Computed values

| compound | symmetry | method | λ_dip (reflectance) [nm] | dip reflectance [%] |
|---|---|---|---|---|
| CoGaAl2 | Cmcm | r²SCAN | 570 | 52 |
| Ca2InAl | Fm-3m | r²SCAN | 540 | 52 |